Calculations on ordered TiSb0.25As0.5P0.25 (P-3m1) with r²SCAN yield a bulk elastic modulus of 111 GPa.
With r2SCAN + SOC, we obtain for cryolite-type sodium hexafluorogallate an Eg (r2SCAN+SOC) of 7.15 eV.